Computed values

LAK run on HfZrSiSe6 (P3m1, #156) finished: near-Fermi-level density of states (DOS, window half-width ≈ 0.2 eV) = 0.415 states/eV per atom
mBEEF run on Nb2Rh2In (I4/mmm, #139) finished: near-Fermi-level density of states (DOS, window half-width ≈ 0.2 eV) = 0.954 states/eV per atom